{"formula": "Ca4Zn2SbAsBi2", "sg": "Cm, no. 8", "xc": "PBEsol", "heat of formation [eV atom⁻¹]": -0.8}
{"formula": "Hf2TeSe4S2", "sg": "C2, no. 5", "xc": "LDA", "remark": "doubtful: it includes the strain energy of another functional's geometry", "heat of formation [eV atom⁻¹]": -0.9}
{"formula": "PtSiO3", "sg": "C2/m, no. 12", "xc": "LDA", "remark": "doubtful: it includes the strain energy of another functional's geometry", "heat of formation [eV atom⁻¹]": -1.8}
{"formula": "Cu2SiSe2Te", "sg": "Imm2, no. 44", "xc": "PET-MAD-S 1.6 (machine-learned potential)", "heat of formation [eV atom⁻¹]": -0.3}
{"formula": "Na5H4F", "sg": "R-3m, no. 166", "xc": "PBEsol", "heat of formation [eV atom⁻¹]": -0.7}
{"formula": "LuIn2Te2S2", "sg": "Cm, no. 8", "xc": "HSE06", "heat of formation [eV atom⁻¹]": -0.9}
{"formula": "Pb2SnSSe2", "sg": "P-3m1, no. 164", "xc": "r2SCAN", "heat of formation [eV atom⁻¹]": -0.6}
{"formula": "Sr2Pd2Au2SiGe3", "sg": "C2, no. 5", "xc": "LDA", "heat of formation [eV atom⁻¹]": -0.7}
{"formula": "vanadium niobium carbide V2NbC2", "sg": "C2/c, no. 15", "xc": "HSE06", "remark": "doubtful: it includes the strain energy of another functional's geometry", "heat of formation [eV atom⁻¹]": -0.6}
{"formula": "Zr2Si3C5", "sg": "I-4m2, no. 119", "xc": "rev-vdW-DF2", "remark": "doubtful: it includes the strain energy of another functional's geometry", "heat of formation [eV atom⁻¹]": -0.1}
{"formula": "SrMgPt2Sn", "sg": "I-4m2", "xc": "optB88-vdW", "heat of formation [eV atom⁻¹]": -0.9}
{"formula": "Ir4P4Te3S", "sg": "R3, no. 146", "xc": "LDA", "heat of formation [eV atom⁻¹]": -0.6}
{"formula": "CaNiAsN", "sg": "P4/nmm, no. 129", "xc": "r2SCAN", "heat of formation [eV atom⁻¹]": -0.8}
{"formula": "AgMgSbO4", "sg": "I-4", "xc": "HSE06", "heat of formation [eV atom⁻¹]": -1.4}
{"formula": "ruthenium palladium arsenide RuPdAs", "sg": "P4/nmm, no. 129", "xc": "PBEsol", "heat of formation [eV atom⁻¹]": -0.2}
{"formula": "Mn3AuN", "sg": "Pm-3m", "xc": "PBEsol", "remark": "not the ground state", "heat of formation [eV atom⁻¹]": -0.2}
{"formula": "LiMoOsGa", "sg": "F-43m", "xc": "HSE06", "heat of formation [eV atom⁻¹]": -0.3}
{"formula": "magnesium zinc oxide Mg2ZnO3", "sg": "Immm, no. 71", "xc": "MS-PBEl", "heat of formation [eV atom⁻¹]": -1.8}
{"formula": "Au2ZnSnSeTe3", "sg": "Cm, no. 8", "xc": "PBEsol", "heat of formation [eV atom⁻¹]": -0.1}
{"formula": "MoPtZn", "sg": "P4mm", "xc": "PET-OMAD-S (machine-learned potential)", "heat of formation [eV atom⁻¹]": -0.2}
{"formula": "yttrium scandium aluminum silicide YSc3Al4Si4", "sg": "Cm, no. 8", "xc": "HSE06", "heat of formation [eV atom⁻¹]": -0.6}
{"formula": "AgZnPO4", "sg": "I-4, no. 82", "xc": "RPA@r2SCAN", "heat of formation [eV atom⁻¹]": -1.8}
{"formula": "TiIr intermetallic", "sg": "Cmcm, no. 63", "xc": "r2SCAN+rVV10", "heat of formation [eV atom⁻¹]": -0.9}
{"formula": "Pd4CuAl3 intermetallic", "sg": "P4/mmm, no. 123", "xc": "PBEsol", "heat of formation [eV atom⁻¹]": -0.8}